{"compound": "Mo2Si", "space_group": "I4/mcm", "method": "HISS", "density of states N(E) averaged over approximately E_F ± 0.4 eV [states/eV per atom]": 0.535}
{"compound": "TiTa3Nb2C3", "space_group": "P3m1", "system": "W substituting for Ta (site 1 of 3), 1 in 12", "method": "HSE06", "density of states N(E) averaged over approximately E_F ± 0.4 eV [states/eV per atom]": 0.317}
{"compound": "Ru2Ni3PtAl6", "space_group": "#123", "system": "Ag(Ru), sublattice concentration 1/8", "method": "PBEsol", "density of states N(E) averaged over approximately E_F ± 0.4 eV [states/eV per atom]": 0.395}
{"compound": "BaSrPdAl", "space_group": "R3m", "system": "In substituting for Al, 1 in 7", "method": "r2SCAN+rVV10", "density of states N(E) averaged over approximately E_F ± 0.4 eV [states/eV per atom]": 0.860}
{"compound": "Ti13Ni2", "space_group": "#2", "system": "Mo(Ti) (next to 3 Ni and 11 Ti), 3.85% Mo doping", "method": "HISS", "remark": "doubtful: the cell isn't fully relaxed", "density of states N(E) averaged over approximately E_F ± 0.4 eV [states/eV per atom]": 0.581}
{"compound": "Au5CuBi", "space_group": "#123", "system": "Ag(Bi), sublattice concentration 1/4", "method": "r2SCAN", "density of states N(E) averaged over approximately E_F ± 0.4 eV [states/eV per atom]": 0.322}
{"compound": "CoPd5As", "space_group": "#123", "system": "As(i)^{×}, calculated in a cell of 28 atoms", "method": "PBEsol", "density of states N(E) averaged over approximately E_F ± 0.4 eV [states/eV per atom]": 0.768, "spin polarization around the Fermi energy [%]": -10.07, "net spin magnetic moment per cell [μ_B]": 1.592, "largest single-site spin moment (m_max) [μ_B]": 2.191}
{"compound": "Ba2Au2SnAs", "space_group": "P-6m2", "system": "Ge substituting for As, 1 in 4", "method": "r2SCAN+SOC", "density of states N(E) averaged over approximately E_F ± 0.4 eV [states/eV per atom]": 0.530}
{"compound": "Ti2Te", "space_group": "I4/mmm", "system": "neutral Ti vacancy, 27-atom cell", "method": "r2SCAN+SOC", "density of states N(E) averaged over approximately E_F ± 0.4 eV [states/eV per atom]": 0.811}
{"compound": "Sr3Pd7In2", "space_group": "C2/m", "system": "neutral Pd vacancy (6-fold site), 36-atom cell", "method": "r2SCAN", "density of states N(E) averaged over approximately E_F ± 0.4 eV [states/eV per atom]": 0.420}
{"compound": "NiAgCu6", "space_group": "#6", "system": "v(Cu)^{×} (next to 4 Ag, 6 Cu and 2 Ni), calculated in a cell of 32 atoms", "method": "r2SCAN+rVV10", "density of states N(E) averaged over approximately E_F ± 0.4 eV [states/eV per atom]": 0.447}
{"compound": "La4PAsSb2", "space_group": "#10", "method": "BEEF-vdW", "density of states N(E) averaged over approximately E_F ± 0.4 eV [states/eV per atom]": 0.189}
{"compound": "ZrNiAuAl", "space_group": "P-6m2", "method": "PBEsol", "density of states N(E) averaged over approximately E_F ± 0.4 eV [states/eV per atom]": 0.469}
{"compound": "LaRu2Sb2", "space_group": "P4/nmm", "method": "PBEsol", "density of states N(E) averaged over approximately E_F ± 0.4 eV [states/eV per atom]": 0.650}
{"compound": "Mg12In3Bi", "space_group": "#123", "system": "C(i)^{×}, calculated in a cell of 32 atoms", "method": "LDA", "remark": "doubtful", "density of states N(E) averaged over approximately E_F ± 0.4 eV [states/eV per atom]": 0.369}
{"compound": "PtAg5", "space_group": "#123", "system": "v(Pt)^{×}, calculated in a cell of 24 atoms", "method": "HSE06", "density of states N(E) averaged over approximately E_F ± 0.4 eV [states/eV per atom]": 0.266}